DFT results

Q: What does r2SCAN meta-GGA give for the (201) surface of L10 NiPt (P4/mmm)?
A: The γ_surf is 2.01 J/m2.

Task: estimate the r2SCAN meta-GGA result for a (01-12) slab of Mn₄N₅Sc (P3m1).
Answer: γ_surf 1.15 J/m2

Q: What does r2SCAN meta-GGA give for a (30-32) slab of Be₇Os₅Sm₆ (P6₃/mcm)?
A: The γ_surf is 1.34 J/m2.

Q: What does r2SCAN meta-GGA give for a (331) slab of Al₂NiZn (Fm-3m) (no spin) (remark: perhaps lowered by a distortion)?
A: The γ_surf is 0.64 J/m2.

Task: estimate the r2SCAN meta-GGA result for the (001) surface of In4Sn3Ta3S20 (Pm).
Answer: γ_surf 0.03 J/m2

Task: estimate the r2SCAN meta-GGA result for the (213) surface of MnCo4Ge6 (I-42m).
Answer: γ_surf 1.45 J/m2

Q: What does r2SCAN meta-GGA give for a (10-11) slab of BPt₃ (P6₃22)?
A: The γ_surf is 1.61 J/m2.

Q: What does r2SCAN meta-GGA give for the (110) surface of ZrTaRu2 (Fm-3m)?
A: The γ_surf is 1.95 J/m2.